{"compound": "YbTlSSe", "space_group": "R3m", "system": "(11-20) surface, 4.2 Å film", "method": "DFT-PBE", "mean NN distance [Å]": 2.713, "film thickness (nucleus to nucleus) [Å]": 2.403, "minimum distance between any two atoms [Å]": 2.662}
{"compound": "δ-gallium selenide", "space_group": "P6_3mc, No. 186", "system": "free-standing 2D crystal, 3-layer slab", "method": "PBE+D3(BJ)", "mean NN distance [Å]": 2.468, "z_max − z_min of the atomic positions [Å]": 20.77, "mean interlayer d-spacing [Å]": 7.968}
{"compound": "nickel", "system": "(110) surface, film thickness 8.7 Å", "method": "DFT-PBE", "mean NN distance [Å]": 2.420, "film thickness (nucleus to nucleus) [Å]": 7.276, "minimum distance between any two atoms [Å]": 2.403}
{"compound": "orthorhombic nickel germanide", "space_group": "Pnma, No. 62", "system": "(010) surface, film thickness 6.9 Å", "method": "DFT (LDA)", "mean NN distance [Å]": 2.299, "film thickness (nucleus to nucleus) [Å]": 5.176, "minimum distance between any two atoms [Å]": 2.289}
{"compound": "tellurium", "space_group": "Pm-3m, No. 221", "system": "(111) surface, film thickness 10.9 Å", "method": "DFT-PBEsol", "mean NN distance [Å]": 3.076, "film thickness (nucleus to nucleus) [Å]": 9.129, "minimum distance between any two atoms [Å]": 3.075}
{"compound": "SrSnP", "space_group": "P4/nmm", "system": "(100) surface, 6.5 Å film", "method": "DFT-PBEsol", "mean NN distance [Å]": 2.621, "film thickness (nucleus to nucleus) [Å]": 4.298, "minimum distance between any two atoms [Å]": 2.419}
{"compound": "Cu2InGaO4", "space_group": "P-3m1, No. 164", "system": "(11-20) surface, film thickness 7.8 Å", "method": "DFT-PBEsol", "mean NN distance [Å]": 1.883, "film thickness (nucleus to nucleus) [Å]": 6.614, "minimum distance between any two atoms [Å]": 1.815}
{"compound": "niobium phosphide", "space_group": "I4_1md, No. 109", "system": "(110) surface, film thickness 8.2 Å", "method": "DFT-PBEsol", "mean NN distance [Å]": 2.461, "film thickness (nucleus to nucleus) [Å]": 7.149, "minimum distance between any two atoms [Å]": 2.380}
{"compound": "Mg4S2SeTe", "space_group": "P3m1, No. 156", "system": "(11-20) surface, film thickness 4.2 Å", "method": "DFT-PBEsol", "mean NN distance [Å]": 2.433, "film thickness (nucleus to nucleus) [Å]": 3.115, "minimum distance between any two atoms [Å]": 2.371}
{"compound": "MgCd2ZnO4", "space_group": "P3m1, No. 156", "system": "(11-20) surface, film thickness 8.5 Å", "method": "DFT-PBEsol", "mean NN distance [Å]": 2.014, "film thickness (nucleus to nucleus) [Å]": 7.413, "minimum distance between any two atoms [Å]": 1.873}
{"compound": "LiCoF4", "space_group": "P2_1/c, No. 14", "system": "(010) surface, film thickness 7.2 Å", "method": "DFT-PBE", "remark": "not the ground state", "mean NN distance [Å]": 1.857, "film thickness (nucleus to nucleus) [Å]": 6.585, "minimum distance between any two atoms [Å]": 1.785}
{"compound": "Pb2Si", "space_group": "Imm2", "system": "(010) surface, 13.9 Å film", "method": "DFT-PBE", "remark": "doubtful: the cells may differ in a second way, such as a distortion that only some of them made, so their differences needn't come from the stated change", "mean NN distance [Å]": 2.748, "film thickness (nucleus to nucleus) [Å]": 9.478, "minimum distance between any two atoms [Å]": 2.422}
{"compound": "MgAl5", "system": "(010) slab, ≈7-Å-thick layer, film plane {110} in the underlying cubic frame, outermost Al exchanged for Zn", "method": "DFT-PBEsol", "mean NN distance [Å]": 2.715, "z_max − z_min of the atomic positions [Å]": 6.097, "first-neighbor distance from a substitutional site to the film's host atoms [Å]": 2.664}
{"compound": "In5NAs4", "space_group": "R3m, No. 160", "system": "(11-20) surface, film thickness 8.5 Å", "method": "DFT-PBE", "mean NN distance [Å]": 2.502, "film thickness (nucleus to nucleus) [Å]": 7.267, "minimum distance between any two atoms [Å]": 2.109}
{"compound": "PbBrI", "space_group": "P3m1, No. 156", "system": "free-standing 2D crystal, 3-layer slab", "method": "rev-vdW-DF2", "mean NN distance [Å]": 3.123, "z_max − z_min of the atomic positions [Å]": 16.98, "mean interlayer d-spacing [Å]": 6.694}
{"compound": "VWCN", "space_group": "R3m, No. 160", "system": "(11-20) surface, film thickness 9.0 Å", "method": "DFT-PBEsol", "mean NN distance [Å]": 1.984, "film thickness (nucleus to nucleus) [Å]": 7.779, "minimum distance between any two atoms [Å]": 1.891}
{"compound": "NbSeBr", "space_group": "F-43m", "system": "(001) surface, 5.2 Å film", "method": "DFT-PBEsol", "mean NN distance [Å]": 2.560, "film thickness (nucleus to nucleus) [Å]": 3.127, "minimum distance between any two atoms [Å]": 2.493}
{"compound": "Ru2Ni", "space_group": "P-3m1, No. 164", "system": "(11-20) surface, film thickness 3.9 Å", "method": "DFT-PBEsol", "mean NN distance [Å]": 2.419, "film thickness (nucleus to nucleus) [Å]": 2.404, "minimum distance between any two atoms [Å]": 2.295}
{"compound": "ordered Zr0.5Ti0.5Si2", "space_group": "P2/c, No. 13", "system": "(001) surface, film thickness 6.4 Å", "method": "DFT-r2SCAN", "mean NN distance [Å]": 2.455, "film thickness (nucleus to nucleus) [Å]": 5.964, "minimum distance between any two atoms [Å]": 2.367}
{"compound": "CrFeTe2", "space_group": "P-3m1, No. 164", "system": "(10-10) surface, film thickness 10.4 Å", "method": "DFT-PBEsol", "mean NN distance [Å]": 2.570, "film thickness (nucleus to nucleus) [Å]": 9.236, "minimum distance between any two atoms [Å]": 2.528}
{"compound": "InGaN2", "space_group": "R-3m", "system": "(11-20) surface, 7.8 Å film", "method": "DFT-r2SCAN", "mean NN distance [Å]": 2.092, "film thickness (nucleus to nucleus) [Å]": 6.550, "minimum distance between any two atoms [Å]": 2.016}
{"compound": "PtTe2", "space_group": "P-3m1", "system": "(11-20) surface, 4.1 Å film", "method": "DFT-PBE", "mean NN distance [Å]": 2.591, "film thickness (nucleus to nucleus) [Å]": 1.779, "minimum distance between any two atoms [Å]": 2.591}
{"compound": "SrPtAs", "space_group": "P63/mmc", "system": "(11-20) surface, 4.3 Å film", "method": "DFT-PBE", "mean NN distance [Å]": 2.632, "film thickness (nucleus to nucleus) [Å]": 3.050, "minimum distance between any two atoms [Å]": 2.407}
{"compound": "TaMo", "system": "(010) film, about 9 Å thick ({110} on the underlying cubic axes), with Nb for the outermost Ta", "method": "DFT-PBE", "mean NN distance [Å]": 2.732, "z_max − z_min of the atomic positions [Å]": 7.007, "first-neighbor distance from a substitutional site to the film's host atoms [Å]": 2.770}
{"compound": "rutile hafnium oxide", "space_group": "P4_2/mnm, No. 136", "system": "(001) surface, film thickness 4.8 Å", "method": "DFT-PBEsol", "mean NN distance [Å]": 1.996, "film thickness (nucleus to nucleus) [Å]": 3.088, "minimum distance between any two atoms [Å]": 1.977}
{"compound": "Ti3CN2", "space_group": "Immm, No. 71", "system": "(001) surface, film thickness 13.5 Å", "method": "DFT-PBEsol", "mean NN distance [Å]": 2.070, "film thickness (nucleus to nucleus) [Å]": 11.88, "minimum distance between any two atoms [Å]": 2.006}
{"compound": "TiMoGe2", "space_group": "P-6m2", "system": "(010) surface, 7.6 Å film", "method": "DFT-PBE", "mean NN distance [Å]": 2.583, "film thickness (nucleus to nucleus) [Å]": 6.249, "minimum distance between any two atoms [Å]": 2.488}
{"compound": "Hf2S3O", "space_group": "P21", "system": "(001) surface, 13.1 Å film", "method": "DFT-PBE", "mean NN distance [Å]": 2.248, "film thickness (nucleus to nucleus) [Å]": 12.53, "minimum distance between any two atoms [Å]": 1.980}
{"compound": "ordered TaAs0.5P0.5", "space_group": "Imm2, No. 44", "system": "(010) surface, film thickness 6.8 Å", "method": "DFT-PBE", "mean NN distance [Å]": 2.526, "film thickness (nucleus to nucleus) [Å]": 5.679, "minimum distance between any two atoms [Å]": 2.487}
{"compound": "TlGa3Ge4Te4", "space_group": "Cm, No. 8", "system": "free-standing 2D crystal, 2-layer slab", "method": "PBE+D3(BJ)", "mean NN distance [Å]": 2.548, "z_max − z_min of the atomic positions [Å]": 20.30, "mean interlayer d-spacing [Å]": 11.69}
{"compound": "RhPt", "space_group": "P4/mmm, No. 123", "system": "(110) surface, film thickness 5.8 Å", "method": "DFT-PBEsol", "mean NN distance [Å]": 2.669, "film thickness (nucleus to nucleus) [Å]": 3.712, "minimum distance between any two atoms [Å]": 2.667}
{"compound": "IrCoSi2", "space_group": "P21", "system": "(001) surface, 13.9 Å film", "method": "DFT-PBE", "mean NN distance [Å]": 2.364, "film thickness (nucleus to nucleus) [Å]": 12.19, "minimum distance between any two atoms [Å]": 2.297}